r2SCAN+rVV10 gives polar orthorhombic (Pca21) Hf0.5Zr0.5O2 with Sr on 6.25% of the cation sites and compensating vacancies on 3.12% of the O sites ((111) film at 0% biaxial strain, one quasi-random Hf15Zr15Sr2O62 cell, uniform polarization reversal through the tetragonal structure) (remark: not checked against measurements; the tetragonal structure is distorted; the reversed state isn't stable) an activation energy to reach the tetragonal phase of 36.2 meV per formula unit.